Task: estimate the ωB97M-V/SMD//B3LYP-D4 with no outer waters result for the aqueous [Fe(C6H4O2)(H2O)4]⁺ ion (octahedral, sextet, ligand bound by 2 phenolic O; ligand, in any protonation state: catecholate) (remark: a ligand is largely a radical, so the oxidation state is only formal).
Answer: Wiberg bond order from Fe to the ligand's phenolic O 0.24, lowest Fe–H2O bond order (Wiberg) 0.15 and largest Fe–water Wiberg bond order 0.16